Computed values

Calculations on NaAgF2 [P21/m] (+2% uniaxial strain along [100]) with GGA-PBEsol yield an elastic strain energy of 0.770 meV per atom and a uniaxial stress (+ tensile, − compressive) of 0.903 GPa.
With r2SCAN50, we obtain for orthorhombic As1 Bi1 In3 P1 [Imm2] a calculated lowest direct bandgap of 1.625 eV.
Calculations on tetragonal Ag2 Te4 V1 Zn1 [I4̄] with PET-OMat-S (machine-learned potential) yield a volume per atom of 30.8 Å³ per atom.
With HSE, we obtain for RuPtO4 [Cmmm] (-1.2% biaxial strain in the (001) plane) (remark: doubtful: the run may have ended in a false, metastable or unconverged electronic or spin state) a frequency of the lowest Γ-point optical mode (negative values denote imaginary frequencies) of -1235 cm⁻¹.